DFT results

| Compound | Symmetry | Case | Theory | Atomic volume [Å^3/atom] |
|---|---|---|---|---|
| monoclinic Mg2GeO2Se2 | Cm | -1.5% strain applied along the [010] axis | GGA-PBEsol | 19.7 |
| trigonal TaNBr | P3m1 | at 3 gigapascals | PBE+D3(BJ) | 16.4 |